Simulation summary

ZnGa2Se2S2 [P1, triclinic]
functional: r2SCAN
remark: signs depend on the cell's orientation
piezoelectric stress coefficient (e31): 0.00 C/m²
piezoelectric stress coefficient (e32): -0.01 C/m²
piezoelectric stress coefficient (e33): 0.00 C/m²
piezoelectric stress coefficient (e34): 0.01 C/m²
piezoelectric stress coefficient (e35): 0.03 C/m²
piezoelectric stress coefficient (e36): -0.11 C/m²

Ag2MgSiSe3S [Cm, monoclinic]
functional: r2SCAN
remark: signs depend on the cell's orientation
piezoelectric stress coefficient (e31): -0.27 C/m²
piezoelectric stress coefficient (e32): 0.32 C/m²
piezoelectric stress coefficient (e33): 0.04 C/m²
piezoelectric stress coefficient (e35): 0.01 C/m²

TaNbO5 [Cc, monoclinic]
functional: r2SCAN
remark: signs depend on the cell's orientation
piezoelectric stress coefficient (e31): -1.38 C/m²
piezoelectric stress coefficient (e32): 1.34 C/m²
piezoelectric stress coefficient (e33): 2.38 C/m²
piezoelectric stress coefficient (e35): -1.95 C/m²

YAgTeSe [P2_1, monoclinic]
functional: r2SCAN+rVV10 and r2SCAN
remark: signs depend on the cell's orientation
piezoelectric stress coefficient (e34): 0.25 C/m²
piezoelectric stress coefficient (e36): 0.00 C/m²

Ta2Co2AlSb [I-42d, tetragonal]
functional: r2SCAN
remark: signs depend on the cell's orientation
piezoelectric stress coefficient (e14): 0.68 C/m²
piezoelectric stress coefficient (e36): 0.67 C/m²

YBiNi2O6 [R3, rhombohedral]
functional: r2SCAN+U and HSE06
remark: signs depend on the cell's orientation
piezoelectric stress coefficient (e11): -0.34 C/m²
piezoelectric stress coefficient (e14): -0.04 C/m²
piezoelectric stress coefficient (e15): 0.13 C/m²
piezoelectric stress coefficient (e22): 0.22 C/m²
piezoelectric stress coefficient (e31): -0.43 C/m²
piezoelectric stress coefficient (e33): -1.41 C/m²

Na2W2O7 [Cmc2_1, orthorhombic]
functional: r2SCAN
remark: signs depend on the cell's orientation
piezoelectric stress coefficient (e15): -1.23 C/m²
piezoelectric stress coefficient (e24): 1.11 C/m²
piezoelectric stress coefficient (e31): 1.28 C/m²
piezoelectric stress coefficient (e32): -0.35 C/m²
piezoelectric stress coefficient (e33): -2.17 C/m²

Na3ReO5 [P3121]
functional: r2SCAN
remark: signs depend on the cell's orientation
piezoelectric stress coefficient (e11): 0.37 C/m²
piezoelectric stress coefficient (e14): -0.05 C/m²